Calculated properties

When ThCr2Si2-type LaPd2As2 (100) (10.6-Å-thick slab) is calculated with RPBE, the computed bandgap is 0.00 eV. Measurements on bulk LaPd2As2 (ThCr2Si2 type, collapsed tetragonal, I4/mmm) find a band gap of 0 eV (a metal, no gap).

When HfTiGeSi3 (100) in #5 (6.4-Å-thick slab) is calculated with DFT-r2SCAN, the computed bandgap is 0.00 eV.